Calculated properties

1. orthorhombic OsO2 (Pbcn): r²SCAN net magnetization 0.00 μB/atom
2. α-AlBaF5: DD-r²SCANH with spin-orbit coupling bandgap difference (lowest direct − fundamental, DD-r2SCANH) 0.00 eV
3. tetragonal BeCdBr4 (P-42c): HSE calculated smallest valence-to-conduction band separation at the same k-point 4.38 eV, mass density 3.83 g/cm^3, E_hull (compound itself excluded from the hull) 19 meV per atom
4. orthorhombic PdK2Sb2 (Cmcm): r²SCAN average volume per atom 31.4 Å3/atom